{"compound": "VMoN2", "space_group": "P-6m2", "system": "(11-20) surface, 8.4 Å film", "method": "r²SCAN+D3(BJ)-ATM", "surface energy [J/m²]": 3.0}
{"compound": "LaPd₄Sn₆", "system": "(001)-oriented film, ~10 Å thick, indexed on the ordered crystal's axes", "method": "PBEsol", "lattice parameter a [angstrom]": 6.989, "avg. NN distance rNN [angstrom]": 2.679, "geometric thickness (center to center of the outermost atoms) [angstrom]": 9.149}
{"compound": "HfAu₄Ga", "system": "(100)-oriented film, thickness ≈ 7 Å, indexed as {110} in the underlying tetragonal cell, Pd substituted for the outermost Au", "method": "PBEsol", "calculated Eg [eV]": 0.0}
{"compound": "Y2Ag2TeS3", "space_group": "Cm", "method": "PBEsol", "longitudinal wave speed cL in a polycrystal [km/s]": 4.270, "transverse sound velocity vt of the polycrystalline aggregate [km/s]": 2.239, "θD from elastic constants [K]": 263.8}
{"compound": "orthorhombic Sc₃Si", "space_group": "Pnma", "system": "(1 1 0) surface plane, slab thickness = 8.2 Å", "method": "HSE06", "remark": "doubtful: it includes the strain energy of another functional's geometry", "surface energy [J/m²]": 1.4}
{"compound": "monoclinic CsVP₂S₇", "space_group": "C2", "system": "germanium dopant on a phosphorus site, site fraction 1/6", "method": "r²SCAN50", "calculated largest spacing between adjacent energy levels near the Fermi level [eV]": 4.487, "calculated HOMO-LUMO gap [eV]": 4.487, "total spin magnetic moment of the cell [μ_B]": 5, "maximum atom-resolved spin moment [μ_B]": 1.935}
{"compound": "hexagonal HgO", "system": "cadmium dopant on a mercury site, site fraction 1/12", "lab value": "undoped HgO (Pnma): band gap = 2.2 eV", "method": "DD-r²SCANH", "calculated largest spacing between adjacent energy levels near the Fermi level [eV]": 2.683, "calculated HOMO-LUMO gap [eV]": 2.683}
{"compound": "Ag6SiSO8", "space_group": "I41/amd", "system": "Se substituting for Ag (5-fold site), 1 in 12", "method": "r2SCAN", "substitution energy E_sub [eV]": 0.8}
{"compound": "triclinic Pb₆TeSe₃Br₄", "space_group": "P1", "method": "r2SCAN", "formation energy per atom [eV/atom]": -0.9}
{"compound": "orthorhombic FeBiO₄", "space_group": "Cmmm", "system": "neutral oxygen monovacancy (4-fold site), 24-atom host supercell, chemical potentials taken from the elemental phases", "method": "HSE06", "remark": "doubtful: it includes the strain energy of another functional's geometry", "energy of formation [eV]": 1.2}
{"compound": "tetragonal Ba₂Cu₃Se₂O₂", "space_group": "I4/mmm", "system": "(1 0 0) surface plane, slab thickness = 4.0 Å", "method": "vdW-DF2", "E_vac − EF [eV]": 5.0}
{"compound": "trigonal RuCo₃", "space_group": "P3̄m1", "system": "(101̄0) surface plane, slab thickness = 8.9 Å", "method": "r2SCAN", "E_vac − EF [eV]": 4.8}